At the DFT-HSE06 level, I1 Pt1 Sr2 (P2₁/m) shows a calculated band gap of 0.00 eV.
At the MACE-MPA-0 (machine-learned potential) level, C2 Ga1 Ni1 W4 (P6̄m2) shows a C44 of 109.3 GPa, a Hill-averaged Poisson ratio of 0.353, an isotropic aggregate VP of 5.037 km s⁻¹, a vt (polycrystal) of 2.399 km s⁻¹ and a θD from elastic constants of 345.0 K.
At the DFT (LDA) level, TaFeRh2 (P4/mmm) (remark: doubtful: it includes the strain energy of another functional's geometry) shows a ΔEf of -0.43 eV per atom.
At the DFT-r2SCAN level, Au3 Co1 Ni2 O6 (C2/m) (remark: not the ground state) shows a ΔEf of -0.83 eV per atom.
According to DFT-r2SCAN, Ti2PdNiZn2In2 (P-4m2) (on the lattice of Zr2PdNiZn2In2) (remark: without LO-TO splitting) has a top zone-centre optical mode of 214 1/cm.
At the DFT-PBEsol level, VMn2 (C2/m) shows a lowest q = 0 optical phonon frequency ν_opt (minus sign if imaginary) of 158.5 1/cm.
At the DFT-PBEsol level, Ba2 O5 Y2 (C2/m) (under uniaxial strain of -4.5% in the [100] direction) shows a lowest q = 0 optical phonon frequency ν_opt (minus sign if imaginary) of 87.04 1/cm, a mean high-frequency relative permittivity of 4.339 and a directionally averaged long-wavelength refractive index of 2.083.
According to DFT-HSE06, tetragonal scheelite bismuth vanadate (I4₁/a) has a calculated lowest direct bandgap of 3.491 eV.
According to DFT-PBEsol, C1 Hf3 N3 Ti1 (I4mm) has a DOS near EF (about ±0.2 eV) of 0.295 states/eV per atom, a shear modulus (VRH average) of 187.1 GPa, a Young's modulus E in the Hill approximation of 456.2 GPa, a C11 of 604.4 GPa, a C12 of 111.5 GPa and a C13 of 110.7 GPa.
According to DFT-PBEsol, Cu1 Fe1 Ni3 Pt1 (P4mm) has a calculated band gap of 0.00 eV.
According to DFT (LDA), Ba2 Br2 C1 N2 (C2/m) (remark: doubtful: it includes the strain energy of another functional's geometry) has a ΔEf of -1.67 eV per atom.
At the WC level, Al5 Cu1 (P3̄m1) shows a DOS near EF (about ±0.2 eV) of 0.412 states/eV per atom.